DFT results

Al$_2$LuYO$_6$ (space group R-3, rhombohedral); GGA-PBEsol; elastic constant C13 79.96 GPa; elastic constant C33 253.1 GPa; elastic constant C44 65.41 GPa; Poisson's ratio (Hill average) 0.276; longitudinal speed of sound in a polycrystal 6.955 km/s; transverse speed of sound in a polycrystal 3.869 km/s
BiSc3Te6 (space group R3m); SCAN0; calculated smallest direct gap 2.230 eV
MoWS$_4$ (space group P-6m2, hexagonal), under biaxial strain of +4.5% in the (0001) plane; PBEsol+DMFT; largest lasting moment of a d shell in the paramagnet 0.000 μB; largest instantaneous moment of a d shell 1.744 μB
CsRb2Ir3S6 (space group Cm), -2% biaxial strain in the (001) plane; GGA-PBEsol; volume 20.5 Å³ per atom